## wurtzite aluminium nitride, C_Al center, net magnetization 1 μB (q = -2), 0 μB (q = -3), metastable geometry for q = -3
HSE06 results
remark: it has rearranged away from the named sites; one charge is never the lowest (negative U); such values missed their lab check
E_rel (q = -2, from the q = -3 geometry): 1.35 eV
E_rel (q = -3, from the q = -2 geometry): 1.82 eV

## zinc-blende GaAs [F-43m], S on As's site next to interstitial H, net spin 0 μB at charge +2 and 1 μB at charge +1, in a metastable form at charge +2
HISS results
remark: one charge is never the lowest (negative U); the pair isn't bound at some charges; such values missed their lab check
E_rel (q = +2, from the q = +1 geometry): 1.00 eV
mean number of phonons emitted (Huang–Rhys factor) on relaxing in charge state +2 from the charge +1 geometry: 33
ħΩ (charge +2, +2/+1 configuration coordinate): 31 meV
E_rel (q = +1, from the q = +2 geometry): 0.60 eV
mean number of phonons emitted (Huang–Rhys factor) on relaxing in charge state +1 from the charge +2 geometry: 23
ħΩ (charge +1, +2/+1 configuration coordinate): 26 meV

## wurtzite gallium mononitride [P63mc], Sc_Ga-N_i pair, total spin moment of 1 μB in the 0 charge state and 0 μB in the -1 charge state
HISS results
remark: such values missed their lab check
E_rel (q = 0, from the q = -1 geometry): 1.09 eV
mean number of phonons emitted (Huang–Rhys factor) on relaxing in charge state 0 from the charge -1 geometry: 36
ħΩ (charge 0, 0/-1 configuration coordinate): 27 meV
E_rel (q = -1, from the q = 0 geometry): 0.91 eV
mean number of phonons emitted (Huang–Rhys factor) on relaxing in charge state -1 from the charge 0 geometry: 18
ħΩ (charge -1, 0/-1 configuration coordinate): 46 meV

## alpha-quartz silicon(IV) oxide [P3221], B_Si-P_Si pair, net magnetization 1 μB (q = +1), 0 μB (q = 0), metastable geometry for q = 0
HSE06 results
remark: such values missed their lab check
E_rel (q = +1, from the q = 0 geometry): 0.99 eV
mean number of phonons emitted (Huang–Rhys factor) on relaxing in charge state +1 from the charge 0 geometry: 23
ħΩ (charge +1, +1/0 configuration coordinate): 32 meV
E_rel (q = 0, from the q = +1 geometry): 1.52 eV
mean number of phonons emitted (Huang–Rhys factor) on relaxing in charge state 0 from the charge +1 geometry: 34
ħΩ (charge 0, +1/0 configuration coordinate): 38 meV

## sapphire (aluminum(III) oxide), V_O-V_O pair, total spin moment of 1 μB in the -1 charge state and 0 μB in the -2 charge state
HSE06 results
remark: such values missed their lab check
E_rel (q = -1, from the q = -2 geometry): 1.14 eV
mean number of phonons emitted (Huang–Rhys factor) on relaxing in charge state -1 from the charge -2 geometry: 23
ħΩ (charge -1, -1/-2 configuration coordinate): 39 meV
E_rel (q = -2, from the q = -1 geometry): 1.12 eV
mean number of phonons emitted (Huang–Rhys factor) on relaxing in charge state -2 from the charge -1 geometry: 21
ħΩ (charge -2, -1/-2 configuration coordinate): 42 meV

## 4H-carborundum [P63mc], carbon-site chlorine neighboring silicon-site vanadium, on the hexagonal C and hexagonal Si sites, magnetic moment 2 μB in the 0 charge state and 3 μB in the -1 state, metastable configuration at charge 0
DD-r2SCAN results
remark: the spin is unsure; depends on the cell's size; such values missed their lab check
E_rel (q = 0, from the q = -1 geometry): 0.54 eV
mean number of phonons emitted (Huang–Rhys factor) on relaxing in charge state 0 from the charge -1 geometry: 8.6
ħΩ (charge 0, 0/-1 configuration coordinate): 57 meV
E_rel (q = -1, from the q = 0 geometry): 0.38 eV
mean number of phonons emitted (Huang–Rhys factor) on relaxing in charge state -1 from the charge 0 geometry: 5.9
ħΩ (charge -1, 0/-1 configuration coordinate): 57 meV

## beta-gallium sesquioxide [C2/m], Ti_Ga-V_O pair, CN(Ga site) = 6 O at 2.00 Å on average, CN(O site) = 4 Ga at 2.01 Å on average, total moment 1 μ_B in the +2 charge state and 0 μ_B in the +1 charge state, using the metastable structure of the +1 charge state
r²SCAN results
remark: one charge is never the lowest (negative U); it has rearranged away from the named sites; the pair isn't bound at some charges; from an extrapolated curve; such values missed their lab check
E_rel (q = +1, from the q = +2 geometry): 2.65 eV

## zinc-blende CdTe [F-43m], Ge on Te's site
r2SCAN+rVV10 with HSE06 band edges results
remark: may be too deep; unreliable, as a larger cell changes the relaxation energy greatly
relaxation energy for electron capture in charge state +2: 1.45 eV

## zinc-blende ZnS [F-43m], V_Zn center, total spin moment of 0 μB in the 0 charge state and 1 μB in the -1 charge state
DD-r2SCAN results
remark: one charge is never the lowest (negative U); such values missed their lab check
E_rel (q = -1, from the q = 0 geometry): 2.61 eV

## A-type lanthanum sesquioxide, Fe_La center, net magnetization 6 μB (q = +3), 7 μB (q = +2), metastable geometry for q = +3
HISS results
remark: the same atoms are lower as another defect; may be a broken-symmetry spin state; such values missed their lab check
E_rel (q = +3, from the q = +2 geometry): 1.10 eV
mean number of phonons emitted (Huang–Rhys factor) on relaxing in charge state +3 from the charge +2 geometry: 51
ħΩ (charge +3, +3/+2 configuration coordinate): 17 meV
E_rel (q = +2, from the q = +3 geometry): 1.21 eV
mean number of phonons emitted (Huang–Rhys factor) on relaxing in charge state +2 from the charge +3 geometry: 53
ħΩ (charge +2, +3/+2 configuration coordinate): 19 meV

## diamond (carbon), In_C center, total spin moment of 2 μB in the +1 charge state and 1 μB in the 0 charge state
HSE06 results
remark: from an extrapolated curve; such values missed their lab check
E_rel (q = +1, from the q = 0 geometry): 0.17 eV
mean number of phonons emitted (Huang–Rhys factor) on relaxing in charge state +1 from the charge 0 geometry: 2.6

## cubic yttrium sesquioxide, N_O center, total spin moment of 0 μB in the +1 charge state and 1 μB in the 0 charge state
DD-r2SCAN results
remark: one charge is never the lowest (negative U); the spin is unsure; a lower electronic state was found; such values missed their lab check
E_rel (q = +1, from the q = 0 geometry): 2.13 eV
E_rel (q = 0, from the q = +1 geometry): 4.66 eV

## bixbyite diindium trioxide, F_i center, total spin moment of 1 μB in the 0 charge state and 0 μB in the -1 charge state
r²SCAN results
remark: from an extrapolated curve; such values missed their lab check
E_rel (q = 0, from the q = -1 geometry): 0.80 eV

## rock-salt lead monoselenide [Fm-3m], Sn_Se center
r2SCAN+rVV10 with HSE06 band edges results
remark: a lower state may be missing; a charge may not be stable; unreliable, as a larger cell changes the relaxation energy greatly; this method missed its lab check on levels
relaxation energy for electron capture in charge state -1: 0.12 eV

## zinc-blende ZnSe, Ge_Zn center, total spin moment of 0 μB in the +2 charge state and 1 μB in the +1 charge state
r²SCAN results
remark: such values missed their lab check
E_rel (q = +2, from the q = +1 geometry): 0.49 eV
mean number of phonons emitted (Huang–Rhys factor) on relaxing in charge state +2 from the charge +1 geometry: 23
ħΩ (charge +2, +2/+1 configuration coordinate): 21 meV
E_rel (q = +1, from the q = +2 geometry): 0.54 eV
mean number of phonons emitted (Huang–Rhys factor) on relaxing in charge state +1 from the charge +2 geometry: 27
ħΩ (charge +1, +2/+1 configuration coordinate): 20 meV

## HfZrO4 [Pc], Ga on Hf's site next to a vacancy of O, on the O site with 2 Hf + 1 Zr neighbours at a mean 2.11 Å, net spin 1 μB at charge -2 and 0 μB at charge -3
DD-r2SCAN results
remark: it has rearranged away from the named sites; such values missed their lab check
E_rel (q = -2, from the q = -3 geometry): 0.89 eV
mean number of phonons emitted (Huang–Rhys factor) on relaxing in charge state -2 from the charge -3 geometry: 33
ħΩ (charge -2, -2/-3 configuration coordinate): 21 meV
E_rel (q = -3, from the q = -2 geometry): 0.81 eV
mean number of phonons emitted (Huang–Rhys factor) on relaxing in charge state -3 from the charge -2 geometry: 27
ħΩ (charge -3, -2/-3 configuration coordinate): 22 meV

## c-boron monoarsenide, H_i center, total spin moment of 0 μB in the +1 charge state and 1 μB in the 0 charge state
HSE06 results
remark: such values missed their lab check
E_rel (q = +1, from the q = 0 geometry): 0.21 eV
mean number of phonons emitted (Huang–Rhys factor) on relaxing in charge state +1 from the charge 0 geometry: 7.8
ħΩ (charge +1, +1/0 configuration coordinate): 27 meV
E_rel (q = 0, from the q = +1 geometry): 0.32 eV
mean number of phonons emitted (Huang–Rhys factor) on relaxing in charge state 0 from the charge +1 geometry: 10
ħΩ (charge 0, +1/0 configuration coordinate): 31 meV

## indium gallium zinc oxide (InGaZnO4) [P2/m], Al_Zn-Li_Zn pair, ordered-cation model, N↑ − N↓ equivalent to 1 μB at q = +1 and 0 μB at q = 0
DD-r2SCAN results
remark: from an extrapolated curve; such values missed their lab check
E_rel (q = +1, from the q = 0 geometry): 1.37 eV
mean number of phonons emitted (Huang–Rhys factor) on relaxing in charge state +1 from the charge 0 geometry: 48

## zinc-blende gallium monophosphide [F-43m], Sn_P center, total spin moment of 2 μB in the +1 charge state and 1 μB in the 0 charge state
HSE06 results
remark: the spin is unsure; such values missed their lab check
E_rel (q = +1, from the q = 0 geometry): 0.18 eV
mean number of phonons emitted (Huang–Rhys factor) on relaxing in charge state +1 from the charge 0 geometry: 9.1
ħΩ (charge +1, +1/0 configuration coordinate): 18 meV
E_rel (q = 0, from the q = +1 geometry): 0.24 eV
mean number of phonons emitted (Huang–Rhys factor) on relaxing in charge state 0 from the charge +1 geometry: 10
ħΩ (charge 0, +1/0 configuration coordinate): 22 meV

## ZrSiO4 [I41/amd], N on O's site, net spin 1 μB at charge +4 and 2 μB at charge +3
HSE06 results
remark: it has rearranged away from the named sites; the same atoms are lower as another defect; one charge is never the lowest (negative U); such values missed their lab check
E_rel (q = +3, from the q = +4 geometry): 0.43 eV

## tetragonal rutile tin(IV) oxide, P_O center, net magnetization 0 μB (q = +7), 1 μB (q = +6), metastable geometry for q = +6
DD-r2SCAN results
remark: it has rearranged away from the named sites; one charge is never the lowest (negative U); an unsure charge correction; from an extrapolated curve; such values missed their lab check
E_rel (q = +6, from the q = +7 geometry): 0.82 eV
mean number of phonons emitted (Huang–Rhys factor) on relaxing in charge state +6 from the charge +7 geometry: 30

## monoclinic ZrO2 [P21/c], interstitial C, net spin 1 μB at charge -1 and 0 μB at charge -2, in a metastable form at charge -1
HSE06 results
remark: one charge is never the lowest (negative U); such values missed their lab check
E_rel (q = -1, from the q = -2 geometry): 1.08 eV
mean number of phonons emitted (Huang–Rhys factor) on relaxing in charge state -1 from the charge -2 geometry: 27
ħΩ (charge -1, -1/-2 configuration coordinate): 34 meV
E_rel (q = -2, from the q = -1 geometry): 1.11 eV
mean number of phonons emitted (Huang–Rhys factor) on relaxing in charge state -2 from the charge -1 geometry: 24
ħΩ (charge -2, -1/-2 configuration coordinate): 41 meV

## monoclinic HfO2 [P21/c], Ti on Hf's site next to a vacancy of O, on the O site with 4 Hf neighbours at a mean 2.20 Å, net spin 1 μB at charge -1 and 2 μB at charge -2
HISS results
remark: such values missed their lab check
E_rel (q = -1, from the q = -2 geometry): 0.90 eV
mean number of phonons emitted (Huang–Rhys factor) on relaxing in charge state -1 from the charge -2 geometry: 17
ħΩ (charge -1, -1/-2 configuration coordinate): 46 meV
E_rel (q = -2, from the q = -1 geometry): 0.90 eV
mean number of phonons emitted (Huang–Rhys factor) on relaxing in charge state -2 from the charge -1 geometry: 18
ħΩ (charge -2, -1/-2 configuration coordinate): 44 meV

## alpha-germanium, Al_Ge-N_Ge pair, total spin moment of 1 μB in the -1 charge state and 0 μB in the -2 charge state
HSE06 results
remark: one charge is never the lowest (negative U); such values missed their lab check
E_rel (q = -1, from the q = -2 geometry): 0.37 eV
mean number of phonons emitted (Huang–Rhys factor) on relaxing in charge state -1 from the charge -2 geometry: 23
ħΩ (charge -1, -1/-2 configuration coordinate): 16 meV
E_rel (q = -2, from the q = -1 geometry): 0.29 eV
mean number of phonons emitted (Huang–Rhys factor) on relaxing in charge state -2 from the charge -1 geometry: 20
ħΩ (charge -2, -1/-2 configuration coordinate): 15 meV

## MgO [Fm-3m], C on O's site, net spin 1 μB at charge +3 and 2 μB at charge +2, in a metastable form at charge +2
r²SCAN results
remark: it has rearranged away from the named sites; one charge is never the lowest (negative U); a lower electronic state was found; such values missed their lab check
E_rel (q = +3, from the q = +2 geometry): 1.47 eV
mean number of phonons emitted (Huang–Rhys factor) on relaxing in charge state +3 from the charge +2 geometry: 34
ħΩ (charge +3, +3/+2 configuration coordinate): 36 meV
E_rel (q = +2, from the q = +3 geometry): 1.51 eV
mean number of phonons emitted (Huang–Rhys factor) on relaxing in charge state +2 from the charge +3 geometry: 32
ħΩ (charge +2, +3/+2 configuration coordinate): 40 meV

## red copper oxide (Cu2O) [Pn-3m], H_i center, net magnetization 0 μB (q = +1), 1 μB (q = 0), metastable geometry for q = 0
r²SCAN results
remark: from an extrapolated curve; such values missed their lab check
E_rel (q = 0, from the q = +1 geometry): 0.48 eV

## antiferrodistortive strontium titanium trioxide, V_Ti center, net magnetization 1 μB (q = -1), 0 μB (q = -2), metastable geometry for q = -2
r²SCAN results
remark: one charge is never the lowest (negative U); depends on the cell's size; may include a distortion of the host itself; from an extrapolated curve; such values missed their lab check
E_rel (q = -1, from the q = -2 geometry): 1.16 eV
mean number of phonons emitted (Huang–Rhys factor) on relaxing in charge state -1 from the charge -2 geometry: 34

## diamond cubic Si [Fd-3m], N on Si's site next to Sn on Si's site, net spin 1 μB at charge 0 and 0 μB at charge -1
HISS results
remark: such values missed their lab check
E_rel (q = 0, from the q = -1 geometry): 0.29 eV
mean number of phonons emitted (Huang–Rhys factor) on relaxing in charge state 0 from the charge -1 geometry: 15
ħΩ (charge 0, 0/-1 configuration coordinate): 19 meV
E_rel (q = -1, from the q = 0 geometry): 0.20 eV
mean number of phonons emitted (Huang–Rhys factor) on relaxing in charge state -1 from the charge 0 geometry: 12
ħΩ (charge -1, 0/-1 configuration coordinate): 17 meV

## zinc-blende GeSi, Cr_Si center
HSE06 results
remark: unreliable, as a larger cell changes the relaxation energy greatly; this method missed its lab check on levels
Franck–Condon relaxation energy on hole trapping by the -1 charge state: 0.15 eV

## β-trisilicon tetranitride [P63/m], Al_Si-O_N pair, at the N site with 3 Si neighbors (average distance 1.73 Å), spin moment 0 μB in the 0 charge state and 1 μB in the -1 charge state
DD-r2SCAN results
remark: one charge is never the lowest (negative U); such values missed their lab check
E_rel (q = 0, from the q = -1 geometry): 3.49 eV

## 2H-WSe2 [P63/mmc], N on Se's site, net spin 1 μB at charge 0 and 0 μB at charge -1
r²SCAN results
remark: such values missed their lab check
E_rel (q = 0, from the q = -1 geometry): 0.02 eV
mean number of phonons emitted (Huang–Rhys factor) on relaxing in charge state 0 from the charge -1 geometry: 1.0
ħΩ (charge 0, 0/-1 configuration coordinate): 19 meV
E_rel (q = -1, from the q = 0 geometry): 0.02 eV
mean number of phonons emitted (Huang–Rhys factor) on relaxing in charge state -1 from the charge 0 geometry: 1.0
ħΩ (charge -1, 0/-1 configuration coordinate): 19 meV

## hafnium(IV) silicate (HfSiO4) [I41/amd], Ni_Hf center, total spin moment of 3 μB in the +1 charge state and 2 μB in the 0 charge state
HISS results
remark: such values missed their lab check
E_rel (q = +1, from the q = 0 geometry): 0.99 eV
mean number of phonons emitted (Huang–Rhys factor) on relaxing in charge state +1 from the charge 0 geometry: 20
ħΩ (charge +1, +1/0 configuration coordinate): 42 meV
E_rel (q = 0, from the q = +1 geometry): 1.04 eV
mean number of phonons emitted (Huang–Rhys factor) on relaxing in charge state 0 from the charge +1 geometry: 21
ħΩ (charge 0, +1/0 configuration coordinate): 42 meV